Simulation summary

Compound, System, Functional, Remark, Average La–ligand bond length [Å], Effective coordination number (ECoN) of La, Average Ti–ligand bond length [Å], Effective coordination number (ECoN) of Ti, Average Li–ligand bond length [Å], Effective coordination number (ECoN) of Li
"(La, Li) co-doped anatase TiO2 (2 La_Ti + 2 Li_i in 8 f.u.)", "most stable ordering identified (P-1), optimized at zero stress", r²SCAN+rVV10, not checked against measurements; the anatase cell is partly reconstructed, 2.453, 6.8, 1.920, 5.2, 1.921, 5